DFT results

a learned potential, harmonic, on a structure that the potential relaxed and DFT didn't gives La2Sc2TeSe5 (space group Amm2) a lowest Γ-point optical phonon frequency from a machine-learned potential (negative if imaginary) of 61 cm^-1, an ω_max(Γ) (MLIP, no LO-TO splitting) of 285 cm^-1, a MLIP-predicted frequency of the softest cell-doubling mode (negative for an unstable mode) of 25 cm^-1, a most negative phonon frequency (MLIP, 0 if no imaginary modes) of 0 cm^-1, a maximum phonon frequency (machine-learning potential) of 305 cm^-1 and an average vibrational frequency calculated with a machine-learned force field of 141 cm^-1. rev-vdW-DF2 gives SnGeS2 (space group Pmn21) a net spin moment of 0.00 Bohr magnetons per atom. HSE06 hybrid DFT predicts that GaN3 (gallium nitride) (space group I4/mcm, #140) has a mean atomic volume of 15.3 Å^3/atom. r²SCAN+rVV10 predicts that the (110) surface of BaNb2O6 (barium niobium oxide) (space group Pbam, #55) has a γ_surf of 1.10 J/m2. r2SCAN meta-GGA predicts that the (131) surface of NaLi2Zr3Se4S2 (space group Fddd) has a γ_surf of 0.48 J/m2. GGA-PBEsol gives BInMg2O5 (space group P2/m, #10) a computed band gap of 1.13 eV. r²SCAN+rVV10 predicts that TmZr2Pt2AgSn3 (space group P3m1) has a formation energy from the elements of -0.94 eV/atom. r²SCAN+D4 predicts that the (0001) surface of Ta2CSe2 (space group P-3m1) has a work function Φ of 5.03 eV. r²SCAN with the coupling to phonons predicts that Zr8Tc intermetallic (space group C2/m, #12) has a linear specific heat coefficient γel (r2SCAN, incl. any SOC correction) of 37.05 mJ/(mol K²). r²SCAN+rVV10 predicts that CuLa2SbSe5 (space group Ima2, #46) has a density of 6.56 g/cm3 and a cohesion energy of 4.62 eV/atom. HSE06 hybrid DFT gives Na3TlF6 (sodium thallium fluoride) (space group R3, #146) a computed direct gap Eg^dir of 5.50 eV. r2SCAN meta-GGA predicts that GaZrNbO6 (gallium zirconium niobium oxide) (space group I-4, #82) has a bulk elastic modulus of 184 GPa.